Calculated properties

## lead atom replacing tungsten in a free-standing 2H-WSe2 monolayer
DFT-HSE06 results
remark: such sites, shapes and spins missed their lab check
net Bader charge of Pb in the -1 charge state: 0.98 e
total magnetic moment (spin only) in charge state -2: 0.0 μ_B
shortest Pb–Se bond length, charge state -2: 2.73 Å
net Bader charge of Pb in the -2 charge state: 1.00 e

## gaseous SnF4(NHMe2), name: (dimethylamine)tetrafluorotin
G0W0@ωB97X-D3(BJ)//ωB97X-D3(BJ) results
remark: not checked against measurements
electron binding energy of occupied level 8, numbered downward from the highest with degenerate levels taken together: 15.3 eV
electron binding energy of occupied level 9, numbered downward from the highest with degenerate levels taken together: 15.5 eV
electron binding energy of occupied level 10, numbered downward from the highest with degenerate levels taken together: 16.0 eV
electron binding energy of occupied level 11, numbered downward from the highest with degenerate levels taken together: 16.0 eV
electron binding energy of occupied level 12, numbered downward from the highest with degenerate levels taken together: 17.0 eV
electron binding energy of occupied level 13, numbered downward from the highest with degenerate levels taken together: 17.4 eV

## SnF4(001) slab, ligand transfer F* + SiCl3(CH3) → Cl* + SiFCl2(CH3), which hands Cl to a top Sn atom (originally bonded to 6 F), 1.65 nm² cell
transition-state theory on rev-vdW-DF2//r²SCAN+rVV10 results
remark: r2SCAN+rVV10 missed its lab check on barriers
log10 of the pseudo-first-order rate constant in s⁻¹ per free site, from the gas at 1 Torr and 150 °C: -7.1
log10 of the pseudo-first-order rate constant in s⁻¹ per free site, from the gas at 1 Torr and 250 °C: -5.8
log10 of the pseudo-first-order rate constant in s⁻¹ per free site, from the gas at 1 Torr and 350 °C: -4.8
log10(k/s⁻¹) from the adsorbed state at 150 °C: 2.1
log10(k/s⁻¹) from the adsorbed state at 250 °C: 3.9
log10(k/s⁻¹) from the adsorbed state at 350 °C: 5.1

## amorphous ternary oxide containing gallium and zinc in a mole ratio of 1 to 1, Zn atom (bonded to 4 O at 1.94 to 2.05 Å), defect-free, quenched sample 5
HSE06 on r²SCAN geometries results
remark: such values missed their lab check; a learned potential made the glass
electric quadrupole interaction constant C_Q(⁶⁷Zn): 7.1 MHz

## reaction 1/2 [ScI3]2(g) + 6 SiH2I2(g) → ScSi(s) + 5 SiHI3(g) + 7/2 H2(g)
ωB97M-V with measured sublimation enthalpies and rev-vdW-DF2's formation energy of the solid results
remark: this method missed its lab check
reaction enthalpy at 298 K: 0.89 eV

## gaseous Zr(NHMe)(NMe2)3, name: tris(dimethylamido)(methylamido)zirconium
ωB97M-V//ωB97X-D3(BJ) results
remark: the ion is at best metastable
zirconium 4d content of the orbital containing the added electron in the relaxed negative ion: 64 %
zirconium 5s content of the orbital containing the added electron in the relaxed negative ion: 20 %
nitrogen 2p content of the orbital containing the added electron in the relaxed negative ion: 4 %
weight of the relaxed anion's excess-electron orbital outside the span of the occupied free-atom shells: 6 %
excess-electron orbital RMS radius (optimised anion): 2.2 Å

## hydroxylated monoclinic ZrO2(001), with 7.5 bridging OH per nm², O atom (in C2H3O2; bonded to C, and to Zr of the surface) of reacted acetic acid (split into C2H3O2 (on Zr) and H (on O)), coverage 0.93 per nm²
PBEsol ΔSCF on r²SCAN+rVV10 geometries results
remark: not checked against measurements; other products may be lower
ΔBE(O 1s) vs. O bonded to C in AcOH(g): -1.62 eV

## amorphous ternary oxide containing indium and gallium in a mole ratio of 1 to 5, O atom (neighbours Ga at 1.80 Å (which has 4 O), Ga at 1.83 Å (4 O), Ga at 2.00 Å (5 O)), defect-free, quenched sample 7, 1 eV broadening, energy scale calibrated to ZnO's measured peak
r²SCAN with a full core hole results
remark: such values missed their lab check; a learned potential made the glass
E_onset (O K-edge, σ = 0.25 Mb): 532.94 eV
E_centroid (O K-edge XAS, 528–548 eV): 539.07 eV
O K-edge XAS peak position (1st of 3 peaks): 534.7 eV
O K-edge XAS peak position (peak 2 of 3): 539.2 eV
energy position of peak 3 of 3 in the O K-edge absorption spectrum: 544.3 eV

## Al0.67Sc0.33N:Zn,O (rock salt, Zn cation fraction 2.08%, O anion fraction 2.08%), stress-free, one quasi-random Al31Sc16ZnN47O cell
r²SCAN+rVV10 results
remark: this method missed its lab check
energy above the wurtzite phase: 107.2 meV per formula unit

## 3C-silicon carbide, B–C defect pair (B_Si–C_Si), 3C polytype, charge 0, Cs symmetry, local vibrational mode: the 3rd highest of 6, mostly of atoms other than the defect's C and B, in a phonon gap
DFT-r2SCAN results
kinetic energy fraction of the mode localised on the largest contributor of the 3 C neighbours at 1.65 Å from the defect B: 0.30
fraction of the mode's kinetic energy on a C atom 1.65 Å from the defect's B atom (2nd largest fraction among 3 such atoms): 0.16
kinetic-energy fraction of the mode carried by the higher-contributing of 2 C atoms 1.68 Å from the defect's C: 0.07
mode KE fraction on a C neighbor at 1.68 Å from the defect C (lower value of 2 such neighbors): 0.05
fractional contribution to the mode kinetic energy from a C atom in the neighbourhood of the defect: 0.05
fraction of the mode's kinetic energy localized on the defect's B atom: 0.04

## V_O near the a-Hf0.5Zr0.5O2/a-SiO2 interface, 1.9 Å into the amorphous SiO2 from interface 1, total charge 0, reaction: Si-Si + H2 → Si-H + H-Si
r²SCAN+rVV10 results
remark: one path at one site in one model; may include a change elsewhere in the stack; not checked against measurements
ΔEIS vs. neutral site + H2(g): -0.09 eV
ETS relative to neutral site + H2(g): 2.61 eV
energy of the reaction-path end point relative to the neutral site and H2 at infinite separation: 0.56 eV

## amorphous In-Ga-Zn oxide (In:Ga:Zn = 3:1:1), O atom (bonded to 2 In, 1 Ga and 1 Zn; to 2 In and 1 Ga without the defect; 2.43 Å from the defect) at an O vacancy with one H 2.9 Å away (charge -1; as H on metal; the missing O was bonded to 2 In, 1 Ga and 1 Zn; the metals nearest to the vacant site are In at 1.4 Å, Ga at 1.7 Å, In at 2.5 Å, Zn at 2.5 Å and In at 3.6 Å)
DFT-r2SCAN results
remark: not checked against measurements; a learned potential made the glass; metals trap two of the electrons, and in HSE06 such forms are almost never as stable as charge +1; without the cell's charged background, about 0.2 eV higher per unit of positive charge; with the core hole its sign may differ
initial-state chemical shift of the O 1s binding energy from its mean in the defect-free film: 0.15 eV
O 1s BE shift (initial state only, same atom, defective minus pristine): 0.19 eV

## NH3(a) → NH2(a) + H(a) on Ru(0001) precovered with 1.3 1,5-COD/nm², 1.59 nm² cell, cod: 1,5-cyclooctadiene
harmonic transition-state theory on rev-vdW-DF2 results
remark: this method missed its lab check on clean surfaces' barriers; any barrier to entering the layer is left out
log10 of the reactive sticking coefficient at 300 °C, neglecting site blocking by the layer: -3.5

## reaction Rh(C2H4)2(acac)* → Rh(CH3C(O)CHC(CH2)O)(C2H4)2* + H* on Rh(211) precovered with 11.2 B per nm², 1.78 nm² cell, acac: acetylacetonate
harmonic transition-state theory on rev-vdW-DF2 results
remark: this method missed its lab check on clean surfaces' barriers; may be too fast, as any rise to the separated fragments isn't counted
log10 kf(200 °C) in s⁻¹: 7.3
log10 kf(300 °C) in s⁻¹: 8.3
log10 kf(400 °C) in s⁻¹: 9.0
log10 of the fraction of gas-phase collisions with the surface that lead to reaction at 300 °C: 0.0

## ordered Hf0.5Zr0.5O2 in Pc, monoclinic, La-for-Hf substitution, net spin 3 μB at charge +2 and 2 μB at charge +1
DD-r²SCAN results
remark: the same atoms are lower as another defect; the spin is unsure; such values missed their lab check
vertical luminescence energy for conduction-band electron capture, initial defect charge +2: 4.21 eV

## monoclinic gallium oxide, Ca–Ti defect pair (Ca_Ga–Ti_Ga), charge +1, spin 1/2, on the Ga site with 6 O at a mean 2.00 Å and the Ga site with 6 O at a mean 2.00 Å, about C1 symmetry, nucleus: O with 3 Ga at 1.84 to 1.97 Å, 2.79 Å from the atom with the most spin
r²SCAN on HSE06 geometries results
quadrupolar coupling constant χ of oxygen-17: 3.41 MHz
Voronoi atomic spin population ρ: 0.101 electrons

## MoO2Br2(ads) → MoOBr2(ads) + O(ads) on MoSi2(112) (tetragonal, Si termination, Cl precoverage 8.1 nm⁻²), 1.24 nm² cell
r²SCAN+rVV10//rev-vdW-DF2 results
remark: the same calculation in rev-vdW-DF2 missed its lab check on clean surfaces' barriers; the surface itself rearranges; an adsorbed state may be short-lived; the layer has a lower arrangement that the search missed; the layer rearranges into a higher form than its reference, and a lower one may exist; may include a further rebuilding of the surface; the top lies below the separated reactants or products
reaction barrier measured from the adsorbed reactant: -0.03 eV

## Ge(100)-(2×1) passivated with one Cl per dimer atom, in which 3.1 Cl/nm² have been swapped for F, 1.28 nm² cell
r²SCAN+rVV10 results
mean QTAIM (Bader) atomic charge of added F bonded to 1 Ge: -0.69 e
mean F-Ge bond length for added fluorine bonded to 1 Ge: 1.737 Å

## bare Cu(110), recoil ejection of Cu from the surface, kick 50° from the outward normal at a random open azimuth to the Cu atom, which has 7 Cu-Cu bonds to the surface and is outermost, 0.72 nm² cell at 0 K, one trajectory after a recoil of 10.89 eV
r²SCAN molecular dynamics results
remark: may be off, as the trajectory didn't conserve energy well
height gained by the copper atom after 13.96 fs: 0.51 Å
height gained by the copper atom after 28.53 fs: 1.03 Å
height gained by the copper atom after 43.4 fs: 1.52 Å
height gained by the copper atom after 60.38 fs: 2.03 Å
height gained by the copper atom after 79.55 fs: 2.53 Å
height gained by the copper atom after 103.18 fs: 3.03 Å

## bare (0001)-oriented β-Si3N4 surface, N atom (in C10H29N5Ta; bonded to 2 C and Ta, and to Si of the surface; N-C 1.50 to 1.51 Å, N-Ta 2.25 Å, N-surface Si 1.84 Å) of reacted Ta(NMe2)5 (split into C8H23N4Ta (on N and Si), H (on N) and C2H6N (on Si)), coverage 0.67 per nm²
PBEsol ΔSCF on r²SCAN+rVV10 geometries results
remark: not checked against measurements; the surface is metastable, as it has a lower form; other products may be lower
core-level N 1s binding-energy shift relative to N bonded to 2 C and Ta in gaseous Ta(NMe2)5, a mean over 5 such atoms: 2.20 eV

## amorphous SiO2 with 4.1 OH groups per square nanometer, reaction O-H* + O-NbF4* → (O)2NbF3* + HF (later ligand exchange; following O-H* + NbF5 → O-NbF4* + HF; the grafted Nb is bonded to one O and one OH of the surface), 1.45 nm² cell
r²SCAN+rVV10 results
remark: one patch of a glass that a learned potential made; the saddle may be that of another motion
zero-point vibrational energy correction to the barrier height: -0.04 eV

## W in Im-3m, randomly placed Br atoms on W sites, 3.0 per 100 lattice sites
DFT-PBEsol results
root mean square deviation (RMSD) of atomic positions from the lattice sites: 0.04 Å
greatest principal strain in any simulation cell with respect to the perfect crystal of equal volume, uncertain by ≤2 points: 0.1 %

## the reaction Ir(EtCp)(chd)* → Ir(EtCp)* + chd* on Ir(111) precovered with 5.6 CO per nm², 1.61 nm² cell, chd: 1,3-cyclohexadiene
harmonic transition-state theory on RPBE//rev-vdW-DF2 results
remark: the barrier may be too high, as the path starts above the reactants' lowest state; any barrier to entering the layer is left out; DFT didn't follow the whole path; may be too fast, as any rise to the separated fragments isn't counted
log10 of the reactive sticking coefficient at 300 °C, neglecting site blocking by the layer: -31.3

## hydroxylated monoclinic HfO2(001), with 7.6 bridging OH per nm², band of the Mo-O stretch of O bonded to Mo (one mode per cell) at the reacting site after the step O-H* + O-MoO2Cl* → (O)2MoO2* + HCl (earlier: MoO2Cl2 binds at O-H and loses Cl as HCl), 1.1 nm² cell
r²SCAN+rVV10 results
remark: the product may have lower forms
average length of the bonds undergoing the stretching vibration: 1.681 Å
bond-parallel Cartesian force constant k∥ between the two bonded atoms: 50.8 eV/Å²